First-principles data

DFT (r2SCAN) gives Ru2ZnSi2 in P4/mbm an absorption of a small sphere in water (400 to 700 nm) of 14 μm²/μm³ and an absorption of a small sphere in water (700 to 1350 nm) of 8.3 μm²/μm³.